crystal	method	spacing [Å]
Pt(111) on a TaN-ended ε-Fe2N-structured Ta2N(10−11) substrate	r²SCAN+rVV10	1.93
Cu(001) on a Sr-ended orthorhombic perovskite-structured SrSnO3(010) substrate	r²SCAN+rVV10	2.33